Computed values

Crystal & Space group & Case & Theory & Result \\
\hline
Np1 O1 Se1 & No. 129 & - & DFT-r2SCAN & bulk modulus K 115 GPa \\
Cs3GdI2Cl4 & C2/c & - & DFT-PBE & cell volume per atom 49 Å³/atom \\
Cr3 Se5 Tl1 & No. 12 & - & DFT-r2SCAN & maximum on-site magnetic moment 2.94 μ_B; μ0M 0.52 T; E(lowest non-FM order) − E(FM) 2 meV per magnetic atom \\
uranium monosilicide & No. 74 & spin-paired calculation & DFT-r2SCAN & cell volume per atom 18 Å³/atom \\